Computed values

Task: estimate the r2SCAN meta-GGA result for a Ta-on-Hf substitution adjacent to interstitial H in ferroelectric orthorhombic HfO2 (charge -3, C1 symmetry, local vibrational mode: the 2nd highest of 3).
Answer: share of the mode's kinetic energy (on the defect's H) 0.97